First-principles data

formula  space group  case  method  remark  result
Hf3NbSn2C2  P3m1, no. 156  -  DFT (r2SCAN)  -  energy of formation -0.74 eV/atom
Pr3Ni6Ga2  Im-3m  -  DFT (r2SCAN)  -  electrons outside the atoms per formula unit 0.05
Ir2Zn  C2/m  -  DFT (r2SCAN)  -  calculated band gap 0.00 eV
LaNiCu  C2/m, no. 12  -  DFT (r2SCAN)  -  plasma frequency 3.56 eV; rms Fermi velocity 3.52 ×10⁵ m/s; resistivity times mean free path 14.8 ×10⁻¹⁶ Ω m²; lowest plasma frequency 3.21 eV; highest plasma frequency 4.06 eV; resistivity times mean free path along best axis 12.0 ×10⁻¹⁶ Ω m²
Sr2Zn4SnSi3  P-4m2  119Sn Mössbauer spectrum  DFT (r2SCAN)  -  isomer shift against CaSnO3 or SnO2 (Sn) 2.11 mm/s; quadrupole splitting (Sn) 1.62 mm/s; field gradient Vzz (Sn) -19.5 ×10²¹ V/m²; field gradient's asymmetry (Sn) 0.00
Mn2Pd3Au4  C2/m, no. 12  -  DFT (r2SCAN)  -  electrons per atom (filled shells, Mn 3d) 5.4; band centre from the Fermi level (filled shells, Mn 3d) -3.34 eV; electrons per atom (filled shells, Pd 4d) 9.5; band centre from the Fermi level (filled shells, Pd 4d) -2.56 eV; electrons per atom (filled shells, Au 5d) 9.7; band centre from the Fermi level (filled shells, Au 5d) -4.61 eV
Mn2Ir5SnB2  P4/mbm, no. 127  -  DFT (r2SCAN)  -  volume 13.6 Å³/atom
Cs2Tl2SnBr6  C2/m  -  r2SCAN+rVV10  -  mean Bader charge (Cs) 0.84 e; mean Bader charge (Tl) 0.66 e; mean Bader charge (Sn) 1.19 e; mean Bader charge (Br) -0.70 e
BaSrAgSb  F-43m, no. 216  -  r2SCAN+rVV10  -  energy of formation -0.82 eV/atom
Ga(NH3)2Cl3  C2/m, no. 12  -  r2SCAN+rVV10 shifted to the HSE06 gap  -  onset of direct absorption at 1 per μm 5.39 eV; calculated onset above band gap 0.55 eV; onset of direct absorption at 10 per μm 6.09 eV; direct absorption at 589 nm 0.00 per μm; efficiency of an ideal solar cell 0.5 μm thick by direct absorption 0.0 %
Rb2Au(HF2)F4  I4/mmm, no. 139  -  r2SCAN shifted to the HSE06 gap  -  refractive index at long wavelengths 1.56; electronic permittivity 2.42; refractive index at 589 nm 1.58; birefringence at long wavelengths 0.114; birefringence at 589 nm 0.128; Abbe number 42
La(SeO4)Cl  C2/m  -  DFT (r2SCAN)  -  nearest neighbours (Se–O) 1.62 Å; nearest neighbours (La–O) 2.44 Å; nearest neighbours (La–Cl) 2.81 Å
Sr2BiPdO6  P2_1/c, no. 14  -  DFT (r2SCAN)  -  absorption of a small sphere in water (400 to 700 nm) 18 μm²/μm³; absorption of a small sphere in water (700 to 1350 nm) 7.8 μm²/μm³
Ca3Ni2Pt7  R-3m, no. 166  -  DFT (r2SCAN)  -  volume 17.5 Å³/atom
HoMoO4Br  P-1, no. 2  -  DFT (r2SCAN)  4f levels left out  calculated least direct gap 2.52 eV
ThNi2Ge2  I4/mmm, no. 139  -  DFT (r2SCAN)  -  calculated band gap with spin-orbit coupling 0.00 eV
Hf4Fe4Ge7  I4/mmm, no. 139  -  DFT (r2SCAN)  -  sizes of spin moments (with spin-orbit coupling, Fe) 2.24 μB
La5Pt4AuAl15  I4mm  -  DFT (r2SCAN)  -  absorption of a small sphere in water (400 to 700 nm) 17 μm²/μm³; absorption of a small sphere in water (700 to 1350 nm) 5.2 μm²/μm³
La6As5S  C2/m, no. 12  -  r2SCAN+rVV10  -  field gradient Vzz (S) 0.03 ×10²¹ V/m²
Ti4PtC2  Cmcm, no. 63  -  DFT (r2SCAN)  -  unscreened plasma energy of free electrons 3.53 eV; least unscreened plasma energy over polarisations 1.93 eV; lowest plasmon 13.13 eV; sunlight absorbed by an opaque piece 44 %; daylight through a 10 nm film 29 %; width of hyperbolic range 0.00 eV
RbTaMoO6  Imma, no. 74  -  DFT (r2SCAN)  -  volume 15.4 Å³/atom
CuBeCr4S8  F-43m, no. 216  -  DFT (r2SCAN)  -  electrons per atom (filled shells, Cu 3d) 9.6; band centre from the Fermi level (filled shells, Cu 3d) -2.25 eV; electrons per atom (filled shells, Cr 3d) 4.7; band centre from the Fermi level (filled shells, Cr 3d) -2.34 eV; electrons per atom (filled shells, S 3p) 4.7; band centre from the Fermi level (filled shells, S 3p) -3.37 eV
ScNi4Pt  F-43m, no. 216  -  DFT (r2SCAN)  -  interband ε2 (3 eV) 11; interband ε2 (5 eV) 7.1
Pd8ZnSi2  C2/m, no. 12  -  DFT (r2SCAN)  -  field gradient Vzz (Zn) 2.55 ×10²¹ V/m²; field gradient's asymmetry (Zn) 0.57; quadrupole coupling size (Zn) 7.51 MHz; highest NQR line (Zn) 2.13 MHz; field gradient Vzz (Si) -0.75 ×10²¹ V/m²; field gradient's asymmetry (Si) 0.57